compound & system & method & remark & passivation reaction energy (negative if exothermic) exchanging atoms with Cl2 molecules (Fermi level at mid-gap of Si0.5Ge0.5) [eV] & passivation reaction energy (negative if exothermic) from HCl, releasing 1/2 H2 (Fermi level at mid-gap of Si0.5Ge0.5) [eV] \\
\hline
a Si dangling bond (backed by one Ge, one O and one Si) with added Cl near the interface of SiO2 on Si0.5Ge0.5(001) strained to Si & 0.7 Å into the Si0.5Ge0.5 from interface 2 & r2SCAN & one site in one model; the site was built around H, so may be tight; a lower structure may be missing; not checked against measurements & -1.54 & -0.57 \\